{"compound": "NiAs-type SnCu", "space_group": "P63/mmc", "system": "Zn substituting for Cu, 1 in 16", "method": "r2SCAN meta-GGA", "remark": "doubtful: it includes the strain energy of another functional's geometry", "substitution energy [eV]": 0.25}
{"compound": "CaGa3Si", "space_group": "I4mm", "method": "DFT (PBE)", "density [g/cm³]": 4.512, "mean distance to the nearest neighbour [Å]": 2.672, "lattice constant a [Å]": 4.513, "lattice constant c [Å]": 10.02, "mean distance from Ga to its 5 nearest neighbours [Å]": 2.673, "mean distance from Si to its 5 nearest neighbours [Å]": 2.547}